{"formula": "[NbF5(OH)]⁻(aq)", "case": "S = 0 state in an octahedral environment", "xc": "ωB97M-V/SMD//B3LYP-D4 with no outer waters", "min. Nb-F Wiberg bond order (WBO)": 0.61, "largest Wiberg index of any bond between niobium and fluorine": 0.67, "WBI of the Nb–O(hydroxide) bond": 1.06}
{"formula": "NbOF2(OH)3²⁻ ion in water solution", "case": "S = 0 state in an octahedral environment", "xc": "ωB97M-V/SMD//B3LYP-D4 with no outer waters", "min. Nb-F Wiberg bond order (WBO)": 0.35, "largest Wiberg index of any bond between niobium and fluorine": 0.50, "Wiberg index of the niobium–oxo bond": 1.68, "smallest Wiberg bond order among the Nb–OH bonds": 0.67, "max. WBI(Nb–OH)": 0.69}